DFT results

We ran r²SCAN on half-Heusler LuPtSb [F-43m] and found that its theoretical density is 11.93 g/cc, its E_hull (compound itself excluded from the hull) is -215 meV/atom and its crystal binding energy relative to isolated atoms is 5.50 eV/atom. We ran r²SCAN on TmAuO2 [P63/mmc] and found that its theoretical density is 10.54 g/cc and its E_hull (compound itself excluded from the hull) is 59 meV/atom. We ran r²SCAN on delafossite CuTaN2 [R-3m] and found that its theoretical density is 9.15 g/cc, its E_hull (compound itself excluded from the hull) is 149 meV/atom and its crystal binding energy relative to isolated atoms is 6.06 eV/atom. We ran r²SCAN+rVV10 on Th2NiC2 [I4/mmm] and found that its theoretical density is 10.50 g/cc, its E_hull (compound itself excluded from the hull) is -58 meV/atom, its crystal binding energy relative to isolated atoms is 7.08 eV/atom and its N(E_F) is 0.27 per eV per atom. When AcOs [Cmcm] is calculated with GGA-PBE, the theoretical density is 11.82 g/cc, the E_hull (compound itself excluded from the hull) is 66 meV/atom, the crystal binding energy relative to isolated atoms is 6.01 eV/atom and the N(E_F) is 0.92 per eV per atom. We ran r²SCAN on CaRhGe [Pnma] and found that its theoretical density is 6.33 g/cc, its E_hull (compound itself excluded from the hull) is 28 meV/atom, its crystal binding energy relative to isolated atoms is 4.60 eV/atom and its N(E_F) is 0.46 per eV per atom. When MgPb [P4/mmm] is calculated with r²SCAN, the theoretical density is 7.50 g/cc, the E_hull (compound itself excluded from the hull) is 65 meV/atom, the crystal binding energy relative to isolated atoms is 2.33 eV/atom and the N(E_F) is 0.39 per eV per atom. When LaAlN2 [I-42d] is calculated with r²SCAN+rVV10, the theoretical density is 5.77 g/cc, the E_hull (compound itself excluded from the hull) is 169 meV/atom and the crystal binding energy relative to isolated atoms is 5.88 eV/atom. We ran LDA on Ti3Nb2Ge3 [P63/mcm] and found that its theoretical density is 7.10 g/cc and its N(E_F) is 0.76 per eV per atom. We ran r²SCAN on TbTh2Al6 [Cmmm] and found that its theoretical density is 6.28 g/cc and its N(E_F) is 0.331 per eV per atom. When NaCaBiCl6 [P312] is calculated with r²SCAN+rVV10, the theoretical density is 3.30 g/cc, the E_hull (compound itself excluded from the hull) is 11 meV/atom and the crystal binding energy relative to isolated atoms is 3.48 eV/atom. We ran r²SCAN+U on Sr2CoTaO6 [Fm-3m] and found that its theoretical density is 7.23 g/cc and its E_hull (compound itself excluded from the hull) is -21 meV/atom. We ran GGA-PBE on Y2Zr4Mo9Re3 [P-3m1] and found that its theoretical density is 9.73 g/cc, its E_hull (compound itself excluded from the hull) is 18 meV/atom, its crystal binding energy relative to isolated atoms is 6.43 eV/atom and its N(E_F) is 0.58 per eV per atom. We ran r²SCAN on Sr5Ni3Al2O14 [C2] and found that its theoretical density is 5.24 g/cc, its E_hull (compound itself excluded from the hull) is 54 meV/atom and its crystal binding energy relative to isolated atoms is 5.30 eV/atom. When spodiosite-type Ca2(PO4)Cl is calculated with r²SCAN, the theoretical density is 3.01 g/cc and the crystal binding energy relative to isolated atoms is 5.63 eV/atom. We ran r²SCAN on Tl2TiO3 [Cmc21] and found that its theoretical density is 8.11 g/cc, its E_hull (compound itself excluded from the hull) is 75 meV/atom and its crystal binding energy relative to isolated atoms is 4.90 eV/atom. We ran r²SCAN on L21 TmCu2In and found that its theoretical density is 9.85 g/cc, its E_hull (compound itself excluded from the hull) is 35 meV/atom and its N(E_F) is 0.32 per eV per atom. We ran r²SCAN on CaAu2Si2 [I4/mmm] and found that its theoretical density is 8.63 g/cc, its E_hull (compound itself excluded from the hull) is -4 meV/atom, its crystal binding energy relative to isolated atoms is 4.16 eV/atom and its N(E_F) is 0.26 per eV per atom. We ran GGA-PBE on BaLa4Y5 [P-3m1] and found that its theoretical density is 5.25 g/cc, its E_hull (compound itself excluded from the hull) is 39 meV/atom, its crystal binding energy relative to isolated atoms is 3.94 eV/atom and its N(E_F) is 1.42 per eV per atom. When Li8HgCd3Cl16 [Pm] is calculated with r²SCAN+rVV10, the theoretical density is 3.37 g/cc, the E_hull (compound itself excluded from the hull) is 30 meV/atom and the crystal binding energy relative to isolated atoms is 3.12 eV/atom. We ran r²SCAN on BaNiGe [Pnma] and found that its theoretical density is 5.66 g/cc, its E_hull (compound itself excluded from the hull) is 52 meV/atom, its crystal binding energy relative to isolated atoms is 4.02 eV/atom and its N(E_F) is 0.45 per eV per atom. When NaBiF6 [R-3] is calculated with r²SCAN+rVV10, the theoretical density is 4.88 g/cc, the E_hull (compound itself excluded from the hull) is -69 meV/atom and the crystal binding energy relative to isolated atoms is 3.49 eV/atom. When KPa4Sb5 [R-3m] is calculated with GGA-PBE, the theoretical density is 8.18 g/cc, the E_hull (compound itself excluded from the hull) is 71 meV/atom, the crystal binding energy relative to isolated atoms is 4.66 eV/atom and the N(E_F) is 1.45 per eV per atom. We ran r²SCAN+rVV10 on Zn2GeS4 [I-42m] and found that its theoretical density is 3.78 g/cc, its E_hull (compound itself excluded from the hull) is 2 meV/atom and its crystal binding energy relative to isolated atoms is 3.54 eV/atom. We ran r²SCAN on ReMnRh2 [P4/mmm] and found that its theoretical density is 13.23 g/cc, its E_hull (compound itself excluded from the hull) is 30 meV/atom, its crystal binding energy relative to isolated atoms is 5.70 eV/atom and its N(E_F) is 0.55 per eV per atom. We ran r²SCAN on BiNpO [P4/nmm] and found that its theoretical density is 11.10 g/cc, its E_hull (compound itself excluded from the hull) is 51 meV/atom, its crystal binding energy relative to isolated atoms is 5.26 eV/atom and its N(E_F) is 0.21 per eV per atom. We ran r²SCAN on Na3RhCl6 [P-31c] and found that its theoretical density is 2.66 g/cc, its E_hull (compound itself excluded from the hull) is 11 meV/atom and its crystal binding energy relative to isolated atoms is 3.25 eV/atom. We ran r²SCAN+rVV10 on braggite (PdPt3S4) and found that its theoretical density is 10.02 g/cc, its E_hull (compound itself excluded from the hull) is 6 meV/atom and its crystal binding energy relative to isolated atoms is 4.89 eV/atom. When ThMn2Si2 [I4/mmm] is calculated with GGA-PBE, the theoretical density is 8.00 g/cc, the E_hull (compound itself excluded from the hull) is -85 meV/atom, the crystal binding energy relative to isolated atoms is 5.25 eV/atom and the N(E_F) is 0.22 per eV per atom. We ran r²SCAN on RbAlMo2O8 [P-3] and found that its theoretical density is 3.63 g/cc, its E_hull (compound itself excluded from the hull) is -20 meV/atom and its crystal binding energy relative to isolated atoms is 5.64 eV/atom. We ran r²SCAN on Ba2TeO5 [Pnma] (spin-paired calculation) and found that its theoretical density is 6.45 g/cc and its crystal binding energy relative to isolated atoms is 4.88 eV/atom. When TlAlTe2 [I4/mcm] is calculated with r²SCAN+rVV10, the theoretical density is 6.52 g/cc, the E_hull (compound itself excluded from the hull) is -100 meV/atom and the crystal binding energy relative to isolated atoms is 3.33 eV/atom.